Computed values

compound  symmetry  system  functional  result
tetragonal WNi8  I4/mmm  uniaxial [100] strain of +2.4%, laterally clamped  r2SCAN  computed energy band gap 0.00 eV
orthorhombic UO2Br  Cmcm  +2.4% [100] uniaxial strain  LDA  magnetic moment 0.25 μB per atom
Sr2GeO4  Ama2  -  r2SCAN  unit-cell parameter a 7.925 Å; length of lattice vector b 9.356 Å; lattice parameter c 5.889 Å; mass per unit volume 4.744 g/cm3; mean NN distance 1.945 Å
cubic Ba2PbTiO6  Fm-3m  biaxially strained by +2% in the (001) plane  vdW-DF-C09  computed energy band gap 0.93 eV
orthorhombic PbBrCl  Cmmm  lattice parameters set to CaBrCl values  GLLB-SC  orientationally averaged effective hole mass (harmonic average) 0.819 m0
TlHBr2  I4/mcm  +1.5% shear strain between [110] and [001]  HSE06  mean NN distance 2.145 Å; smallest first-neighbour distance of thallium 3.485 Å; distance from thallium to the furthest atom in its first coordination sphere 3.533 Å
tetragonal NbMoCo6  P4/mmm  -  MACE-MPA-0 (machine-learned potential)  lowest ω_opt(Γ) (< 0 if imaginary) 105.9 cm-1
rhombohedral IrCo2PtAl4  R-3m  -  HSE06  computed energy band gap 0.00 eV